Calculations on TaTiAlO6 (P42nm, no. 102) with r2SCAN yield a minimum aluminum–oxygen bond distance d_min of 1.90 angstrom, a minimum titanium–oxygen bond distance d_min of 1.94 angstrom and a minimum tantalum–oxygen bond distance d_min of 1.97 angstrom.

Calculations on SnCa2Br6 (P-31m, no. 162) with r²SCAN+rVV10 yield a minimum calcium–bromine bond distance d_min of 2.90 angstrom and a minimum tin–bromine bond distance d_min of 2.98 angstrom.

Calculations on Mn2Ba2OSe2F2 (I4/mmm, no. 139) with r2SCAN yield a minimum manganese–oxygen bond distance d_min of 2.12 angstrom, a minimum barium–fluorine bond distance d_min of 2.63 angstrom and a minimum manganese–selenium bond distance d_min of 2.81 angstrom.

With r²SCAN+rVV10, we obtain for SrTlPS4 (Pnma, no. 62) a minimum phosphorus–sulfur bond distance d_min of 2.04 angstrom, a minimum strontium–sulfur bond distance d_min of 2.98 angstrom and a minimum thallium–sulfur bond distance d_min of 3.21 angstrom.

Calculations on VTaBa2O6 (I4/mmm, no. 139) with r²SCAN+U yield a minimum tantalum–oxygen bond distance d_min of 1.99 angstrom, a minimum vanadium–oxygen bond distance d_min of 2.02 angstrom and a minimum barium–oxygen bond distance d_min of 2.84 angstrom.

Calculations on MgCs2H4 (I4/mmm, no. 139) with r2SCAN yield a minimum magnesium–hydrogen bond distance d_min of 1.94 angstrom and a minimum cesium–hydrogen bond distance d_min of 3.04 angstrom.

With r2SCAN, we obtain for AlSrSiH (P3m1, no. 156) a minimum aluminum–hydrogen bond distance d_min of 1.74 angstrom, a minimum aluminum–silicon bond distance d_min of 2.48 angstrom and a minimum strontium–hydrogen bond distance d_min of 2.50 angstrom.

With r²SCAN+rVV10, we obtain for Na4CdP2 (R-3m) a minimum cadmium–phosphorus bond distance d_min of 2.39 angstrom and a minimum sodium–phosphorus bond distance d_min of 2.87 angstrom.

With r2SCAN, we obtain for pyrite-type ZnS2 a nearest-neighbour spacing d(S–S) of 2.07 angstrom and a minimum zinc–sulfur bond distance d_min of 2.52 angstrom.

With r²SCAN+U+rVV10, we obtain for Al2NiCl8 (C2/c, no. 15) a minimum aluminum–chlorine bond distance d_min of 2.09 angstrom and a minimum nickel–chlorine bond distance d_min of 2.41 angstrom.

Calculations on PTeO5 (Pnma) with r2SCAN yield a minimum phosphorus–oxygen bond distance d_min of 1.53 angstrom and a minimum tellurium–oxygen bond distance d_min of 1.95 angstrom.

With r2SCAN, we obtain for paradamite (Zn2AsO5H) a minimum hydrogen–oxygen bond distance d_min of 0.97 angstrom, a minimum arsenic–oxygen bond distance d_min of 1.68 angstrom and a minimum zinc–oxygen bond distance d_min of 1.96 angstrom.

Calculations on Mo8P5 (Pm, no. 6) with r2SCAN yield a minimum molybdenum–phosphorus bond distance d_min of 2.35 angstrom.

Calculations on FeLaN2 (P3121, no. 152) with r2SCAN yield a minimum iron–nitrogen bond distance d_min of 1.88 angstrom and a minimum lanthanum–nitrogen bond distance d_min of 2.51 angstrom.

Calculations on AlGeTe3 (P-31m) with r²SCAN+rVV10 yield a nearest-neighbour spacing d(Ge–Ge) of 2.38 angstrom, a minimum germanium–tellurium bond distance d_min of 2.58 angstrom and a minimum aluminum–tellurium bond distance d_min of 2.84 angstrom.

Calculations on Hg2CuBS4 (I-4, no. 82) with r2SCAN yield a minimum boron–sulfur bond distance d_min of 1.94 angstrom, a minimum copper–sulfur bond distance d_min of 2.29 angstrom and a minimum mercury–sulfur bond distance d_min of 2.55 angstrom.

Calculations on Ta2PdSe2S4 (C2/m) with r²SCAN+rVV10 yield a minimum palladium–sulfur bond distance d_min of 2.33 angstrom, a minimum palladium–selenium bond distance d_min of 2.46 angstrom and a minimum tantalum–sulfur bond distance d_min of 2.48 angstrom.

With r²SCAN+U, we obtain for VMgLa2O6 (R-3, no. 148) a minimum vanadium–oxygen bond distance d_min of 1.93 angstrom, a minimum magnesium–oxygen bond distance d_min of 2.05 angstrom and a minimum lanthanum–oxygen bond distance d_min of 2.42 angstrom.

Calculations on AgNbO3 (Pm-3m) with r2SCAN yield a minimum niobium–oxygen bond distance d_min of 1.98 angstrom and a minimum silver–oxygen bond distance d_min of 2.80 angstrom.

Calculations on shimazakiite-4O (Ca2B2O5) with r2SCAN yield a minimum boron–oxygen bond distance d_min of 1.35 angstrom and a minimum calcium–oxygen bond distance d_min of 2.31 angstrom.

With r²SCAN+rVV10, we obtain for GaAlTe2 (P-6m2) a nearest-neighbour spacing d(Ga–Ga) of 2.43 angstrom, a nearest-neighbour spacing d(Al–Al) of 2.56 angstrom, a minimum aluminum–tellurium bond distance d_min of 2.67 angstrom and a minimum gallium–tellurium bond distance d_min of 2.67 angstrom.

With r2SCAN, we obtain for ZrPbO3 (P4mm, no. 99) a minimum zirconium–oxygen bond distance d_min of 1.97 angstrom and a minimum lead–oxygen bond distance d_min of 2.55 angstrom.

Calculations on TaCuF6 (R-3, no. 148) with r2SCAN yield a minimum tantalum–fluorine bond distance d_min of 1.92 angstrom and a minimum copper–fluorine bond distance d_min of 2.17 angstrom.

With r²SCAN+rVV10, we obtain for CaPO3F·2H2O (P-1, no. 2) a minimum hydrogen–oxygen bond distance d_min of 0.97 angstrom, a minimum phosphorus–oxygen bond distance d_min of 1.51 angstrom, a minimum phosphorus–fluorine bond distance d_min of 1.60 angstrom and a minimum calcium–oxygen bond distance d_min of 2.30 angstrom.

With r2SCAN, we obtain for ZnBeSe2 (I-42d) a minimum beryllium–selenium bond distance d_min of 2.25 angstrom and a minimum zinc–selenium bond distance d_min of 2.45 angstrom.

Calculations on MgMo2O4 (Fd-3m) with r²SCAN+U yield a minimum magnesium–oxygen bond distance d_min of 1.99 angstrom and a minimum molybdenum–oxygen bond distance d_min of 2.15 angstrom.

Calculations on Y2Ba3O5F2 (I4/mmm, no. 139) with r2SCAN yield a minimum yttrium–oxygen bond distance d_min of 2.15 angstrom, a minimum yttrium–fluorine bond distance d_min of 2.46 angstrom, a minimum barium–fluorine bond distance d_min of 2.66 angstrom and a minimum barium–oxygen bond distance d_min of 2.69 angstrom.

With r²SCAN+U, we obtain for Ta4FeCoO12 (Cmmm, no. 65) a minimum tantalum–oxygen bond distance d_min of 1.97 angstrom, a minimum iron–oxygen bond distance d_min of 2.09 angstrom and a minimum cobalt–oxygen bond distance d_min of 2.10 angstrom.

Calculations on V3Cs2O8 (P4bm, no. 100) with r²SCAN+U yield a minimum vanadium–oxygen bond distance d_min of 1.60 angstrom and a minimum cesium–oxygen bond distance d_min of 2.96 angstrom.

With r²SCAN+rVV10, we obtain for BiAgSeS (P63mc, no. 186) a minimum silver–sulfur bond distance d_min of 2.45 angstrom, a minimum silver–selenium bond distance d_min of 2.70 angstrom and a minimum bismuth–sulfur bond distance d_min of 2.77 angstrom.

With r2SCAN, we obtain for BiBaSbO6 (P-31c, no. 163) a minimum antimony–oxygen bond distance d_min of 2.00 angstrom, a minimum bismuth–oxygen bond distance d_min of 2.11 angstrom and a minimum barium–oxygen bond distance d_min of 2.72 angstrom.

With r2SCAN, we obtain for Na2Cu2Si4O11·2H2O (P-1, no. 2) a minimum hydrogen–oxygen bond distance d_min of 0.96 angstrom, a minimum silicon–oxygen bond distance d_min of 1.59 angstrom, a minimum copper–oxygen bond distance d_min of 1.92 angstrom and a minimum sodium–oxygen bond distance d_min of 2.31 angstrom.